Computed values

Q: What does r²SCAN give for Al4CoNi3 (space group P4/mmm)?
A: The unscreened plasma energy of free electrons is 5.61 eV, the least unscreened plasma energy over polarisations is 3.75 eV, the lowest plasmon is 18.33 eV, the plasmonic quality −ε1/ε2 at 633 nm is 0.12, the sunlight absorbed by an opaque piece is 40 % and the daylight through a 10 nm film is 45 %.

Q: What does r²SCAN give for Rh6Zn5Sb (space group Immm)?
A: The unscreened plasma energy of free electrons is 5.22 eV, the least unscreened plasma energy over polarisations is 4.88 eV, the lowest plasmon is 18.60 eV, the sunlight absorbed by an opaque piece is 43 %, the daylight through a 10 nm film is 25 % and the width of hyperbolic range is 0.00 eV.

Q: What does r²SCAN give for PdIr5S8 (space group F-43m)?
A: The unscreened plasma energy of free electrons is 2.67 eV, the least unscreened plasma energy over polarisations is 1.61 eV, the lowest plasmon is 22.33 eV, the sunlight absorbed by an opaque piece is 55 %, the daylight through a 10 nm film is 37 % and the mean interband ε2 from 800 to 2500 nm is 22.

Task: estimate the r²SCAN result for Ni8P2S (space group C2/m).
Answer: unscreened plasma energy of free electrons 3.62 eV, least unscreened plasma energy over polarisations 3.02 eV, lowest plasmon 21.28 eV, plasmonic quality −ε1/ε2 at 633 nm 0.20, sunlight absorbed by an opaque piece 41 % and daylight through a 10 nm film 27 %

Task: estimate the r²SCAN result for FeNiP (space group P4/nmm).
Answer: unscreened plasma energy of free electrons 1.89 eV, least unscreened plasma energy over polarisations 1.83 eV, lowest plasmon 20.74 eV, plasmonic quality −ε1/ε2 at 633 nm 0.06, sunlight absorbed by an opaque piece 43 % and daylight through a 10 nm film 23 %

Task: estimate the r²SCAN result for Ti4TaIn3 (space group I4/mmm).
Answer: unscreened plasma energy of free electrons 1.82 eV, least unscreened plasma energy over polarisations 1.52 eV, lowest plasmon 14.76 eV, sunlight absorbed by an opaque piece 43 %, daylight through a 10 nm film 21 % and width of hyperbolic range 0.00 eV

Task: estimate the r²SCAN result for Ho3Ru2Ge3 (space group Cmcm).
Answer: unscreened plasma energy of free electrons 2.22 eV, least unscreened plasma energy over polarisations 1.83 eV, lowest plasmon 16.96 eV, sunlight absorbed by an opaque piece 51 %, daylight through a 10 nm film 32 % and width of hyperbolic range 0.00 eV

Q: What does r²SCAN give for CaLaMg (space group I4mm)?
A: The unscreened plasma energy of free electrons is 2.36 eV, the least unscreened plasma energy over polarisations is 1.49 eV, the lowest plasmon is 9.99 eV, the plasmonic quality −ε1/ε2 at 633 nm is 0.83, the sunlight absorbed by an opaque piece is 35 % and the daylight through a 10 nm film is 38 %.

Task: estimate the r²SCAN result for CuRuY (space group Cmcm).
Answer: unscreened plasma energy of free electrons 4.38 eV, least unscreened plasma energy over polarisations 3.70 eV, lowest plasmon 12.53 eV, plasmonic quality −ε1/ε2 at 633 nm 0.22, sunlight absorbed by an opaque piece 39 % and daylight through a 10 nm film 24 %

Task: estimate the r²SCAN result for Ga4Ir4Mg3 (space group Immm).
Answer: unscreened plasma energy of free electrons 4.12 eV, least unscreened plasma energy over polarisations 3.71 eV, lowest plasmon 18.01 eV, sunlight absorbed by an opaque piece 41 %, daylight through a 10 nm film 23 % and width of hyperbolic range 0.00 eV

Q: What does r²SCAN give for Au2Pd5Te (space group I4/mmm)?
A: The unscreened plasma energy of free electrons is 4.61 eV, the least unscreened plasma energy over polarisations is 4.53 eV, the plasmonic quality −ε1/ε2 at 633 nm is 0.34, the sunlight absorbed by an opaque piece is 37 %, the daylight through a 10 nm film is 23 % and the width of hyperbolic range is 0.00 eV.

Task: estimate the r²SCAN result for InSnTi4 (space group C2/m).
Answer: unscreened plasma energy of free electrons 3.36 eV, least unscreened plasma energy over polarisations 1.88 eV, lowest plasmon 15.73 eV, sunlight absorbed by an opaque piece 45 %, daylight through a 10 nm film 22 % and width of hyperbolic range 0.00 eV